crystal	space group	case	theory	remark	result
ZnAl2Te4	I-4	N on Te's site, in the growth that favours it most	r2SCAN+rVV10 with HSE06 band edges	further charges may be stable	formation energy with Fermi level at valence band top (charge 0) 3.18 eV; formation energy with Fermi level at valence band top (charge -1) 3.65 eV
ordered Cd0.5Zn0.5SiP2	I-4	-	DFT-r2SCAN	-	formation energy -0.33 eV/atom
wurtzite aluminum nitride	P63mc	H_N defect	r2SCAN with HSE06 band edges	-	zero phonon line (hole capture at charge 0) 3.09 eV; relaxation energy (hole capture at charge 0) 1.61 eV; emission peak if radiative (hole capture at charge 0) 1.49 eV; emission width at 300 K (hole capture at charge 0) 0.79 eV
Ti4CO5	C2/m	(001) surface, ending in half a plane of O over O and Ti	r2SCAN+U	-	outer atoms move out from slab middle (O) -0.22 Å
tantalum diselenide	P-6m2	-	r2SCAN+rVV10	-	layer thickness between outermost nuclei 3.33 Å; layer strain when freed 0.0 %; layer spacing in the crystal 6.47 Å; shortest contact between layers 3.70 Å
ordered Sn0.25Ge0.75	P-4m2	dilute Sr solute	DFT-r2SCAN	it replaces Ge; with a chemical potential of 0.0 eV for the replaced atom	heat of solution from its element 0.84 eV
TaVO5	Pnma	(101) surface, ending in half a plane of O over Ta, from the bulk band edges	DFT-HSE06	-	electron affinity 6.42 eV
Sc2O2S	P63/mmc	interstitial Sc	DFT-HSE06	-	transition level above valence band (+3/+2) 2.16 eV; transition level below conduction band (+3/+2) 1.03 eV; transition level above valence band (+2/+1) 2.19 eV; transition level below conduction band (+2/+1) 1.00 eV; transition level above valence band (+1/0) 2.99 eV; transition level below conduction band (+1/0) 0.19 eV
Sr2MgWO6	I4/m	Nb on W's site	r2SCAN with HSE06 band edges	-	unpaired electrons (charge +1) 0.00; unpaired electrons (charge 0) 1; unpaired electrons (charge -1) 0.00
Sr2ZnHfS5	Cmc21	(130) slab, outermost layer S, subsurface S and S, from the bulk band edges	DFT-HSE06	-	ionization potential 6.19 eV
La3YO6	R-3	(21-34) slab, outermost layer LaO, subsurface LaO and La2Y2O8, from the bulk band edges	DFT-r2SCAN	-	ionization potential 4.75 eV
ordered BeGeAs0.5P1.5	C2	C_P defect, 2b position, fractional coordinates 0, 0.78, 0.5	r2SCAN with HSE06 band edges	-	transition level above valence band (0/-1) 0.04 eV; transition level below conduction band (0/-1) 1.45 eV
CaSn2O5	P-1	(110) surface, ending in O over 2 O, from the bulk band edges	DFT-r2SCAN	-	ionization potential 6.99 eV
BaSc2Si3O10	P21/m	V_O defect, 4f position, fractional coordinates 0.46, 0.14, 0.17, optimal growth conditions for forming this defect	r2SCAN with HSE06 band edges	further charges may be stable	formation energy with Fermi level at valence band top (charge +2) -6.56 eV; formation energy with Fermi level at valence band top (charge 0) 0.85 eV
LiSrBi	Pnma	(100) surface, ending in half a plane of Sr over Li, Bi, Bi, Li, 2 Sr and Li	r2SCAN+rVV10	-	outer atoms move out from slab middle (Sr) -0.31 Å
MgP2	P43212	(101) slab, outermost layer MgP, subsurface P, from the bulk band edges	DFT-HSE06	-	ionization potential 5.57 eV
lanthanum oxyselenide	P-3m1	N_O defect, optimal growth conditions for forming the defect	r2SCAN with HSE06 band edges	-	formation energy with Fermi level in mid gap 0.29 eV
CaRu0.25Sn0.75O3	Pnma	random alloy	DFT-r2SCAN	-	volume 12.1 Å³/atom
Sc4Co7Ge6	Im-3m	(100) slab, outermost layer a half layer of Sc4Co2, subsurface Ge	DFT-r2SCAN	-	surface energy 2.27 J/m2
LaAsO3	P21/m	(10-1) surface, ending in As over 2 O, from the bulk band edges	DFT-HSE06	-	ionization potential 6.29 eV
GdBr2F	P63/mmc	-	r2SCAN+rVV10	-	magnetic moment 1.75 μB/atom
CdS	P63mc	Co on Cd's site, site 2a at 0 0 0, in the growth that favours it most	r2SCAN+rVV10 with HSE06 band edges	further charges may be stable	formation energy with Fermi level in mid gap 0.19 eV
marrite (AgPbAsS3)	-	F_S defect, crystallographic site 4e, x/a = 0.28, y/b = 0.05, z/c = 0.16	r2SCAN with HSE06 band edges	further charges may be stable	transition level above valence band (+1/-1) 1.20 eV; transition level below conduction band (+1/-1) 0.88 eV
pseudobrookite-type magnesium dititanate	-	Ti_Mg defect, optimal growth conditions for forming the defect	r2SCAN with HSE06 band edges	further charges may be stable	formation energy with Fermi level in mid gap -3.06 eV